First-principles data

crystal	case	method	remark	result
the gas-phase abstraction Ti(CH3)2Cp2 + H → Ti(CH2)(CH3)Cp2 + H2	-	PW6B95-D3(BJ)//ωB97X-D3(BJ)	the same calculation in ωB97M-V missed its lab check on transition metals' reaction enthalpies	298 K reaction enthalpy -31.5 kJ/mol
N on O's site with added H near the interface of amorphous Al2O3 on amorphous InGa3Zn2O8	0.2 Å into the amorphous InGa3Zn2O8 from interface 1	TASK	one site in one model; the glass itself may hold the carrier; the passivant doesn't stay bonded at the defect; includes a wider rearrangement of the stack; an unsure charge correction; the same calculation in HSE06 missed its lab check	ε(+4/0) − E_VBM, a-InGa₃Zn₂O₈ 0.74 eV
amorphous SiO₂ slab bearing 4.1 OH per square nanometer of surface	band of the rock of CH3 bonded to N (mixed with the antisymmetric N-C stretch of CH3 bonded to N; the 4th highest in wavenumber of 4 such; 4 modes per cell) at the reacting site after the step O-H* + SiMe2(NMe2)2 → O-SiMe(NMe2)2* + CH4, A_cell = 1.5 nm²	r²SCAN+rVV10	such values missed their lab check in r2SCAN+rVV10; one small patch, and a learned potential made the glass; the product may have lower forms	ω_harm (lowest mode of the band) 1062 1/cm; harmonic wave number of the uppermost mode in the band 1121 1/cm
clean Ge(001) 2×1	reaction In (second layer) + Ge (top layer) → In (top layer) + Ge (second layer) (direct exchange between the top two layers; the two bonded atoms swap places directly, with no adatom or vacancy to help), lateral cell area of 2.56 nm²	HSE06-D3(BJ)//r²SCAN+rVV10	not checked against measurements; its electronic state is in doubt; the reference surface relaxed to a lower form	ΔE‡ (largest minimum-to-saddle-point energy rise) 0.97 eV; E_rev‡, largest minimum-to-saddle rise 1.44 eV